{"formula": "trigonal MoSSe₃Ta", "sg": "#156", "case": "P_S center (next to 3 Mo), 1-in-6 replacement", "xc": "MS-PBEl", "remark": "doubtful: it includes the strain energy of another functional's geometry", "substitutional energy [eV]": 1.51}
{"formula": "Ag2PdSnF8", "sg": "P-1", "case": "(110) surface, 3.7 Å film", "xc": "vdW-DF2", "remark": "doubtful: it includes the strain energy of another functional's geometry", "surface energy σ [J/m2]": 0.14}
{"formula": "KYIn2Br6", "sg": "R3", "case": "neutral Y-on-In antisite (site 1 of 2), 30-atom cell, from the pure elements", "xc": "MS0", "remark": "doubtful: it includes the strain energy of another functional's geometry", "defect formation enthalpy ΔHf [eV]": -0.23}
{"formula": "(010)-oriented orthorhombic AlAsGaSb surface", "sg": "#26", "case": "21.6 Å thick layer", "xc": "WC", "ionization potential [eV]": 4.64}
{"formula": "Mg2Rh", "sg": "Cmcm", "xc": "WC", "remark": "doubtful: it includes the strain energy of another functional's geometry", "E_form [eV per atom]": -0.36}
{"formula": "(010)-oriented monoclinic CuF₄Pb surface", "sg": "#12", "case": "11.5 Å thick layer", "xc": "HSE06", "highest spin moment of any atom [μ_B]": 0.810}
{"formula": "monoclinic HgSSe₂Zn₂", "sg": "#8", "xc": "PBEsol", "bulk modulus [GPa]": 64}
{"formula": "cubic Ba₂LiO₆Pt", "sg": "#225", "case": "Co_Pt center, 1-in-4 replacement", "xc": "PBEsol", "average DOS within approximately ±0.4 eV of the Fermi level [states/eV per atom]": 0.735, "spin polarization around the Fermi energy [%]": -18.17, "total magnetization of the cell [μ_B]": 2.599, "highest spin moment of any atom [μ_B]": 1.544}
{"formula": "PtPd2Ni5", "sg": "Pmm2", "case": "neutral Pd-on-Pt antisite, 32-atom cell", "xc": "r2SCAN", "remark": "doubtful: the cells may be in different spin or electronic states, so their differences needn't come from the stated change", "average DOS within approximately ±0.4 eV of the Fermi level [states/eV per atom]": 1.055, "spin polarization around the Fermi energy [%]": -70.17, "total magnetization of the cell [μ_B]": 20.64}
{"formula": "tetragonal Al₂GaIn₂N₅", "sg": "#119", "case": "neutral V_Al center, supercell of 50 atoms", "xc": "PBEsol", "total magnetization of the cell [μ_B]": 3, "highest spin moment of any atom [μ_B]": 0.506}
{"formula": "(010)-oriented orthorhombic As₂Pd₃ surface", "sg": "#72", "case": "15.4 Å thick layer", "xc": "r2SCAN", "workfunction [eV]": 4.68}
{"formula": "orthorhombic HfO₈Sn₃", "sg": "#71", "case": "neutral V_O center (site 1 of 3), supercell size: 24 atoms, reference: pure elements", "xc": "HSE06", "remark": "doubtful: it includes the strain energy of another functional's geometry", "defect formation enthalpy ΔHf [eV]": 4.61}
{"formula": "cubic Al₈Ir₄V₃", "sg": "#221", "case": "neutral v_V center, supercell of 30 atoms", "xc": "r2SCAN", "average DOS within approximately ±0.4 eV of the Fermi level [states/eV per atom]": 0.518, "spin polarization around the Fermi energy [%]": 34.57, "total magnetization of the cell [μ_B]": 11.26, "highest spin moment of any atom [μ_B]": 2.060}
{"formula": "(001)-oriented tetragonal Nb₂Ti₃ surface", "sg": "#139", "case": "21.8 Å thick layer", "xc": "PBEsol", "surface energy σ [J/m2]": 1.80}
{"formula": "trigonal PdTe₂ (palladium ditelluride)", "sg": "#164", "case": "Cd_Pd center, x_Cd = 5.56%", "xc": "PBEsol", "average DOS within approximately ±0.4 eV of the Fermi level [states/eV per atom]": 0.483}
{"formula": "trigonal N₂ScY", "sg": "#164", "case": "neutral V_Y center (site 1 of 2), supercell of 48 atoms", "xc": "r2SCAN", "remark": "doubtful: the moment doesn't fit the electron count, so bands are partly filled on this k-mesh", "total magnetization of the cell [μ_B]": 2.625, "highest spin moment of any atom [μ_B]": 0.347}
{"formula": "Pd3AuBi6Sb2", "sg": "R-3", "xc": "r2SCAN", "average DOS within approximately ±0.4 eV of the Fermi level [states/eV per atom]": 0.413}
{"formula": "cubic Au₃In", "sg": "#225", "xc": "RPA@r²SCAN", "E_form [eV per atom]": -0.10}
{"formula": "Hf2N2Se", "sg": "P63/mmc", "case": "(11-20) surface, 3.6 Å film", "xc": "HSE06", "surface energy σ [J/m2]": 1.30}
{"formula": "Hf5SSe9", "sg": "P3m1", "case": "neutral Cu interstitial, 60-atom cell", "xc": "HSE06+D3(BJ)", "calculated widest band gap in the vicinity of the Fermi level [eV]": 0.803, "calculated ε(lowest unoccupied) − ε(highest occupied) [eV]": 0.000}
{"formula": "Mg2CoWO6", "sg": "R3", "case": "neutral Li interstitial, 40-atom cell", "xc": "revTPSS", "total magnetization of the cell [μ_B]": 11, "highest spin moment of any atom [μ_B]": 2.475}
{"formula": "tetragonal Ni₁₂ReW₂", "sg": "#87", "xc": "MACE-MPA-0 (machine-learned potential)", "elastic stiffness constant C44 [GPa]": 142.0, "maximum zone-centre vibrational frequency of the computational cell [cm⁻¹]": 251.2, "alloy formation enthalpy from the I4/m parent compounds ReNi₄ and WNi₄ [meV per atom]": -4.906, "Voigt-Reuss-Hill Poisson ratio ν_VRH": 0.306, "polycrystalline longitudinal sound velocity [km/s]": 5.649, "isotropic aggregate VS [km/s]": 2.987}
{"formula": "Nb6WAl", "sg": "Pm-3", "case": "neutral Nb-on-W antisite, 32-atom cell", "xc": "r2SCAN", "average DOS within approximately ±0.4 eV of the Fermi level [states/eV per atom]": 0.817}
{"formula": "tetragonal Ag₂KO₄V", "sg": "#121", "xc": "PBEsol", "E_form [eV per atom]": -1.47}
{"formula": "tetragonal Al₃Cu₂Rh", "sg": "#123", "case": "Ge_Al center (next to 6 Al, 4 Cu and 4 Rh), 1-in-12 replacement", "xc": "optB86b-vdW", "remark": "doubtful: it includes the strain energy of another functional's geometry", "substitutional energy [eV]": 1.41}
{"formula": "tetragonal CHfN₃Zr₃", "sg": "#99", "case": "Pb_Zr center (next to 6 N), 1-in-12 replacement", "xc": "HSE12", "average DOS within approximately ±0.4 eV of the Fermi level [states/eV per atom]": 0.213}
{"formula": "TiMo2Si6", "sg": "C222", "xc": "HSE06", "calculated energy band gap [eV]": 0.00}
{"formula": "orthorhombic NbNiRh", "sg": "#38", "xc": "PBEsol", "average DOS within approximately ±0.4 eV of the Fermi level [states/eV per atom]": 0.719, "Voigt–Reuss–Hill shear modulus [GPa]": 75.42, "Hill Young's modulus EH [GPa]": 204.6, "Voigt-Reuss-Hill Poisson ratio ν_VRH": 0.356}
{"formula": "tetragonal CoFe₃Ta₄V₄", "sg": "#125", "xc": "HSE06", "remark": "doubtful: the cell isn't fully relaxed", "cell volume per atom [A^3/atom]": 14.0}
{"formula": "tetragonal C₅Ta₄W", "sg": "#139", "xc": "PBEsol", "remark": "without LO-TO splitting", "ω_max(Γ) [cm⁻¹]": 686}
{"formula": "Ba2Mg4Sn3Ge", "sg": "C222", "case": "Au substituting for Mg (site 3 of 3), 1 in 12", "xc": "SOGGA11", "remark": "doubtful: it includes the strain energy of another functional's geometry", "substitutional energy [eV]": 0.13}
{"formula": "orthorhombic Mg₂SiO₄ (magnesium orthosilicate)", "sg": "#36", "case": "Cu_Mg center (4-fold site), 1-in-20 replacement", "xc": "r²SCAN-L", "total magnetization of the cell [μ_B]": 1, "highest spin moment of any atom [μ_B]": 0.609}